Simulation summary

## TiPd2Al (space group No. 194)
HSE06 results
remark: doubtful: it includes the strain energy of another functional's geometry
energy of formation: -0.8 eV/atom

## CsK2MnSe4 (space group No. 121)
PBEsol results
volume: 35 Å³/atom